DFT results

[r2SCAN+rVV10 with HSE06 band edges] cubic ZrO₂(110) grown on cubic MnS(100): hole barrier from the film into the substrate = -2.21 eV, electron barrier from the substrate into the film = -0.0351 eV
[r2SCAN+rVV10 with HSE06 band edges] P-3m1 MgI2(01-11) on Fd-3m Si(100), fit 3: hole barrier from the film into the substrate = -1.48 eV, electron barrier from the substrate into the film = 1.55 eV
[r2SCAN+rVV10 with HSE06 band edges] Pm-3m CsPbCl3(100) on P4mm BaTiO3(100): hole barrier from the film into the substrate = 2.66 eV, electron barrier from the substrate into the film = 0.929 eV
[r2SCAN+rVV10 with HSE06 band edges] zinc-blende ZnTe(110) grown on cubic YN(100): hole barrier from the film into the substrate = 0.0733 eV, electron barrier from the substrate into the film = 1.04 eV
[r2SCAN+rVV10 with HSE06 band edges] Fm-3m BaSe(100) on P63/mmc MoSe2(0001): hole barrier from the film into the substrate = 0.102 eV, electron barrier from the substrate into the film = 1.37 eV
[r2SCAN+rVV10 with HSE06 band edges] C-type Lu₂O₃(110) grown on rhombohedral NaLuS₂(101̄1): hole barrier from the film into the substrate = -1.99 eV, electron barrier from the substrate into the film = 0.474 eV
[r2SCAN+rVV10 with HSE06 band edges] trigonal CaMg₂Sb₂(101̄1) grown on trigonal SrMg₂Bi₂(101̄1): hole barrier from the film into the substrate = -0.586 eV, electron barrier from the substrate into the film = 0.0239 eV
[r2SCAN+rVV10 with HSE06 band edges] trigonal BaMg₂As₂(0001) grown on trigonal La₂O₂S(0001), lattice match 3: hole barrier from the film into the substrate = 1.95 eV, electron barrier from the substrate into the film = -0.563 eV
[r2SCAN+rVV10 with HSE06 band edges] β-BaO₂H₂(001) grown on cubic Xe(111): hole barrier from the film into the substrate = 2.25 eV, electron barrier from the substrate into the film = 1.76 eV
[r2SCAN+rVV10 with HSE06 band edges] cubic HfO₂(111) grown on hexagonal AlN(0001)A: hole barrier from the film into the substrate = -0.970 eV, electron barrier from the substrate into the film = -1.18 eV
[r2SCAN+rVV10 with HSE06 band edges] Pmn21 Cu2ZnSiS4(010) on P63/mmc GaS(0001): hole barrier from the film into the substrate = 0.944 eV, electron barrier from the substrate into the film = 1.37 eV
[r2SCAN+rVV10 with HSE06 band edges] orthorhombic Rb₂PtS₂(011) grown on tetragonal CuAlS₂(101), lattice match 2: hole barrier from the film into the substrate = 0.747 eV, electron barrier from the substrate into the film = 0.0221 eV